Within PBEsol, a neutral Zn-site vacancy (VZn) (site 4 of 5) in Mg3Zn5S4Se4 [Pm] (relative to the pure elements, supercell of 32 atoms) is found to have an E_form of 3.88 eV.

Within r²SCAN, a Ge dopant on a P site (GeP) in a sheet of MnPTe3 (1 of 6 replaced) (remark: doubtful: it includes the strain energy of another functional's geometry) is found to have a substitution energy E_sub of -0.57 eV.